DFT results

Task: estimate the PBEsol result for ScCu2AlO4 (P-3m1).
Answer: ε(0) 12

Task: estimate the SOGGA result for SrTiF6 (R-3m) (-2.25% biaxial strain in the (0001) plane, other dimensions held).
Answer: ε(0) 15

Q: What does r²SCAN give for K3Sc2AlSb3H3 (R3) (on the lattice of Rb3Sc2AlSb3H3)?
A: The ε(0) is 11.

Task: estimate the r²SCAN result for Cs3AgAuI (I4/mmm).
Answer: ε(0) 9

Q: What does PBEsol give for CsAcSeS (P2/m)?
A: The ε(0) is 13.

Measurements on unstrained CeO2 (cubic, Fm-3m) find a static permittivity of 26.
Q: What does r²SCAN give for fluorite CeO2 (+1.5% shear strain between [001] and [110])?
A: The ε(0) is 28.

Task: estimate the r²SCAN result for Na3MoO3F3 (R3) (-1.5% biaxial strain in the (0001) plane).
Answer: ε(0) 6

Q: What does r²SCAN give for BeZn2CdSeTe3 (Pm) (at 2 GPa)?
A: The ε(0) is 10.

Task: estimate the PBEsol result for MgZn2AsClI2 (Pm).
Answer: ε(0) 9

Task: estimate the PBEsol result for Ca2MgAl6C6 (P-31m) (remark: doubtful).
Answer: ε(0) 23

Task: estimate the r²SCAN result for Rb2LiIrBr6 (P-3m1) (+2.4% biaxial strain in the (11-20) plane).
Answer: ε(0) 8

Task: estimate the PBEsol result for Al4Si3GeP4 (Cm) (remark: doubtful).
Answer: ε(0) 12

Q: What does PBEsol give for Cs2SnF6 (P-3m1)?
A: The ε(0) is 8.

Q: What does r²SCAN give for InAl4PAs4 (R3m)?
A: The ε(0) is 11.

Task: estimate the PBEsol result for ZnGa2SnN4 (I-4) (remark: doubtful).
Answer: ε(0) 12

Q: What does PBEsol give for RbCdClBr2 (P21/m) (-1.5% biaxial strain in the (001) plane)?
A: The ε(0) is 8.

Task: estimate the r²SCAN result for BaGaInS4 (P4/nbm).
Answer: ε(0) 10

Task: estimate the PBEsol result for SrAl2O4 (C2) (+1.5% biaxial strain in the (010) plane).
Answer: ε(0) 12

In experiments on ZnSe (zincblende, F-43m), the static permittivity is 9.2.
Task: estimate the r²SCAN result for ZnSe (P63mc).
Answer: ε(0) 9

Q: What does PBEsol give for Mg3CdZn4S8 (P3m1)?
A: The ε(0) is 8.

Task: estimate the PBEsol result for Ba3SnS4 (Pmm2) (at 6 GPa).
Answer: ε(0) 17

Task: estimate the PBEsol result for MgSeO4 (I-4) (+1.5% biaxial strain in the (001) plane).
Answer: ε(0) 4

Q: What does r²SCAN give for HfTi3Si2C6 (P3m1) (+0.75% biaxial strain in the (0001) plane) (remark: doubtful)?
A: The ε(0) is 21.

Q: What does PBEsol give for NaAg3HfS4 (P-43m)?
A: The ε(0) is 7.

In the lab, AgCl (Fm-3m) shows a static permittivity of 11.15 (298 K).
Q: What does PBEsol give for chlorargyrite (AgCl)?
A: The ε(0) is 12.

Task: estimate the r²SCAN+D3(BJ) result for BaMgBiF (P4/nmm) (-1% biaxial strain in the (001) plane).
Answer: ε(0) 14

Q: What does PBEsol give for MgZnSSe (Cc)?
A: The ε(0) is 8.

Task: estimate the r²SCAN result for K2HgSiSe4 (I-42m) (+2.4% uniaxial strain along [001]).
Answer: ε(0) 12

Q: What does PBEsol give for LiCuInAlTe4 (I-4) (remark: doubtful)?
A: The ε(0) is 11.

Task: estimate the r²SCAN result for BiInS3 (P21/m).
Answer: ε(0) 37

Measurements on unstrained NaNbO3 (Pbcm) find a static permittivity of 209 (approximate value).
Task: estimate the PBEsol result for ilmenite-type NaNbO3 (R-3) (+2% biaxial strain in the (0001) plane).
Answer: ε(0) 15

Q: What does r²SCAN give for LiTlZrF6 (P312) (+3% biaxial strain in the (0001) plane)?
A: The ε(0) is 9.